Calculated properties

B2GP-PLYP-D3(BJ)//ωB97X-D3(BJ) predicts that the gas-phase dissociative ionization e⁻ + Al(nPr)Cl → Al(nPr)⁺ + Cl + 2 e⁻ (remark: not checked against measurements) has a reaction threshold energy from thermochemistry at 0 K of 10.96 eV.